Simulation summary

crystal & symmetry & case & method & highest long-lived on-site d-electron moment in the paramagnetic (PM) phase [μ_B] & maximum short-time (τ = 0) d-shell moment [μ_B] & mass enhancement factor \\
\hline
Ti-Co-Pd compound Ti₈CoPd₃ & P4/mmm, No. 123 & +1% (110) biaxial strain & PBEsol+DMFT & 0.350 & 1.667 & 1.266 \\